| Compound | System | Functional | Remark | Result |
|---|---|---|---|---|
| decomposition of adsorbed CC(C)CHCHCC to adsorbed CCHCHC(C)C and adsorbed atomic carbon on the Ru(10-15) surface | - | r2SCAN+rVV10//rev-vdW-DF2 | not checked against measurements | reaction energy relative to isolated adsorbed species, without coadsorbate interactions 0.31 eV |
| bare Ir(111) | etch step Cl2(g) → Cl (on 1 Ir) + Cl (on 3 Ir) (Cl2 breaking its Cl-Cl bond), 1.02 nm² cell | RPBE//r2SCAN+rVV10 | not checked against measurements | ΔE_rxn (separated reactants → product) -2.22 eV |
| surface reaction Al(CH3CH(CH2)CH3)2Br(ads) → Al(CH3CH(CH2)CH3)2(ads) + Br(ads) on Al3Ta(110) with Al termination | - | rev-vdW-DF2 | this method puts whole depositions too far uphill | reaction energy relative to isolated adsorbed species, without coadsorbate interactions 0.25 eV |
| bare Cu(111) | reaction Hf(NMe2)4 → Hf(NMe2)3* + NMe2* (Hf(NMe2)4 = tetrakis(dimethylamido)hafnium) at a full inhibitor layer of ethanol (bound by EtOH → C2H5O* + ½ H2; 4.7 per nm²), 1.48 nm² cell | rev-vdW-DF2//r2SCAN+rVV10 | not checked against measurements; a product has no bond to the surface, and might desorb; includes a rearrangement of the surface; the inhibitors move aside, over an unknown barrier | reaction energy to the adsorbed products, relative to the separated reactants -0.79 eV |
| amorphous SiO2 with 4.1 OH per nm² | reaction [C2H3O2]* + Hf(OiPr)4 → OiPr* + [C2H3O2]Hf(OiPr)3 (Hf(OiPr)4 = tetraisopropoxohafnium) at a full inhibitor layer of acetic acid (bound by AcOH + OH* → C2H3O2* + H2O; 3.4 per nm²), less one molecule per cell,, 1.45 nm² cell | r2SCAN+rVV10 | not checked against measurements; one patch of a glass that a learned potential made; the slab has a lower form | reaction energy to the adsorbed products, relative to the separated reactants -1.71 eV; overall reaction energy, separated reactants to separated products -0.34 eV |
| the reaction HCOOH* → HCOO* + H* on Mo(110) precovered with 6.2 O per nm² | 1.12 nm² cell | rev-vdW-DF2 | not checked against measurements; the layer rearranges into a higher form than its reference, and a lower one may exist | reaction energy relative to isolated adsorbed species, without coadsorbate interactions -1.07 eV |
| reaction W((CH3)3CN)* → W(CH3C(CH2)(CH3)N)* + H* on W(110) | - | RPBE//rev-vdW-DF2 | this method puts whole depositions too far uphill; a bond is so stretched that an adsorbate may be little more than its pieces; a ligand is bound by another atom than usual | reaction energy relative to isolated adsorbed species, without coadsorbate interactions -0.17 eV |
| reaction Mo((CH3)3CN)2(N(CH3)2)(NH3)* → Mo((CH3)3CN)2(N(CH3)2)(NH2)* + H* on Mo/N-terminated β-Mo2N(001) | - | optB88-vdW//rev-vdW-DF2 | this method puts whole depositions too far uphill; the program warned about an electronic state | reaction energy relative to isolated adsorbed species, without coadsorbate interactions -1.38 eV |
| Si(110) with all other surface sites terminated by H | reaction CH3* + H* → CH4(g) (recombinative desorption) at two top atoms that surface each other across a trough (Si-CH3 and Ge-H), periodic cell with a 1.25 nm² cross section | RPBE//r2SCAN+rVV10 | not checked against measurements | reaction energy to the separated products 1.17 eV; reaction energy (to the adsorbed products, before desorption) 1.22 eV; gaseous product desorption energy -0.05 eV |
| a-Si3N4 with 4.3 NH2/nm² and 4.3 NH/nm² | reaction [C2H3O2]* + WF6 → F* + [C2H3O2]WF5 at a full inhibitor layer of acetic acid (bound by AcOH + NH2* → C2H3O2* + NH3; 4.3 per nm²), lateral cell area: 1.16 nm² | r2SCAN+rVV10 | not checked against measurements; its edge-sharing tetrahedra may be unusually reactive; one patch of a glass that a learned potential made; the slab has a lower form | overall reaction energy, separated reactants to separated products 0.00 eV |
| scission of surface-bound Si(CH3)2(CHCH2) into surface-bound Si(CH3)2 and CH2CH on the Al termination of θ-CuAl2(001) | - | r2SCAN+rVV10//rev-vdW-DF2 | not checked against measurements | reaction energy relative to isolated adsorbed species, without coadsorbate interactions -0.32 eV |
| the reaction Al(CH3)2Cl2* → Al(CH3)Cl2* + CH3* on Al-terminated RuAl(100) | - | r2SCAN+rVV10//rev-vdW-DF2 | this method puts whole depositions too far uphill | reaction energy relative to isolated adsorbed species, without coadsorbate interactions 0.00 eV |
| bare TiN(100) surface | reaction OctSH → C8H17S* + H* (by S-H scission, with the H going to the surface's N; OctSH = 1-octanethiol), lateral cell area: 1.78 nm² | rev-vdW-DF2//r2SCAN+rVV10 | not checked against measurements | reaction energy to the adsorbed products, relative to the separated reactants -1.28 eV |
| reaction cyclo[CCCHCHCH]* → CCHCHCHC* on Sc/Si-terminated ScSi(010) (axes c < a < b) | - | RPBE//rev-vdW-DF2 | not checked against measurements | reaction energy relative to isolated adsorbed species, without coadsorbate interactions 0.57 eV |
| H transfer from Rh(acac)2* to the Rh(111) surface to give Rh(CH3C(O)CHC(CH2)O)(acac)* + H* | acac: acetylacetonate | rev-vdW-DF2 | this method puts whole depositions too far uphill | reaction energy relative to isolated adsorbed species, without coadsorbate interactions -0.42 eV |
| Si0.75Ge0.25(001)-(2×1) with H background coverage around the reaction site, fully strained to Si (−1.0%) | reaction Cl* + H* → HCl(g) (recombinative desorption) at the two atoms of one dimer (Si-Cl and Ge-H), 2.36 nm² slab cell | HSE06-D3(BJ)//r2SCAN+rVV10 | not checked against measurements; one random arrangement of the alloy | reaction energy to the separated products 2.62 eV |
| m-HfO2(-111) chlorinated to 9.2 Cl per nm² | ligand transfer Cl* + CH3COOH → CH3COO* + HCl, which hands CH3COO to a top Hf atom (originally bonded to 4 O and 3 Cl), lateral cell area of 1.31 nm² | HSE06-D3(BJ)//r2SCAN+rVV10 | not checked against measurements; a far lower form of the product probably exists; includes the strain of a crowded layer | energy of reaction from the isolated reactants to the adsorbed products, without desorption -0.17 eV |
| GaN(0001) with every outermost Ga atom capped, 75% by OH and 25% by H2O | reaction SiMe3(NMe2) → SiC5H15N(H)* (in which the surface's O-H bond parts, with what it took from the surface in brackets; SiMe3(NMe2) = (dimethylamino)trimethylsilane), lateral cell area: 1.05 nm² | rev-vdW-DF2//r2SCAN+rVV10 | not checked against measurements; the polar slab has an unscreened field; the slab has a lower form | reaction energy to the adsorbed products, relative to the separated reactants -0.78 eV |
| amorphous Al2O3 with 7.2 OH per nm² | reaction [C5H7O2]* + MoO2Cl2 → Cl* + [C5H7O2]MoO2Cl* at a full inhibitor layer of acetylacetone (enol) (bound by Hacac + OH* → C5H7O2* + H2O; 3.6 per nm²), less one molecule per cell,, 1.11 nm² cell | rev-vdW-DF2//r2SCAN+rVV10 | not checked against measurements; a surface atom is drawn up, over an unknown barrier; one patch of a glass that a learned potential made; the slab has a lower form | reaction energy to the adsorbed products, relative to the separated reactants -0.10 eV |
| (111) surface of silicon with one H atop every top-layer Si atom | etch step (*Si)GeF3 + F(g) → *Si• + GeF4(g) (F• breaking the last Ge-Si back bond, from the Ge side), lateral cell area of 1.15 nm² | HSE06-D3(BJ)//r2SCAN+rVV10 with a ωB97M-V cluster correction | not checked against measurements | overall reaction energy, separated reactants to separated products -2.02 eV |
| Co(0001): cyclo[CH2CH2CH2CH2CH2]* → cyclo[CH2CH2CH2CH2CH]* + H* | - | optB88-vdW//rev-vdW-DF2 | not checked against measurements | reaction energy relative to isolated adsorbed species, without coadsorbate interactions 0.22 eV |
| splitting of surface-bound Ta(CH3)2Cl into surface-bound Ta(CH3)Cl and CH3 on the nitrogen-terminated (10-11) face of the epsilon phase of TaN | - | RPBE//rev-vdW-DF2 | this method puts whole depositions too far uphill | reaction energy relative to isolated adsorbed species, without coadsorbate interactions -0.52 eV |
| the reaction CH3CH2CH2* → CH3CHCH2* + H* on Si-terminated PtSi(011) (axes b < a < c) | - | rev-vdW-DF2 | not checked against measurements | reaction energy relative to isolated adsorbed species, without coadsorbate interactions -0.15 eV |
| *CH4 → *CH3 + *H on the Co/Si-terminated CoSi2(110) facet | - | r2SCAN+rVV10//rev-vdW-DF2 | not checked against measurements | reaction energy relative to isolated adsorbed species, without coadsorbate interactions -0.10 eV |